the reaction Mo((CH3)3CN)2(NH)* → Mo((CH3)3CN)2* + NH* on Mo/N-terminated β-Mo2N(001) was studied in r2SCAN+rVV10//rev-vdW-DF2 (remark: this method puts whole depositions too far uphill; the program warned about an electronic state), where its energy of reaction with all species adsorbed separately equals -0.25 eV.